{"formula": "amorphous InGaZnO4 of low density (5.53 g/cm³)", "case": "O atom (bonded to 2 In and 1 Ga; to 1 In, 1 Ga and 1 Zn without the defect; 2.45 Å from the defect) at interstitial H (charge +1; as a hydroxyl; nearest metals Zn at 2.6 Å, In at 2.7 Å, In at 2.8 Å, Ga at 3.2 Å and Ga at 3.2 Å)", "xc": "r²SCAN", "remark": "such values missed their lab check; a learned potential made the glass; includes a lasting rearrangement of the glass", "quadrupole coupling C_Q of ¹⁷O [MHz]": 6.10, "field-gradient asymmetry η": 0.61}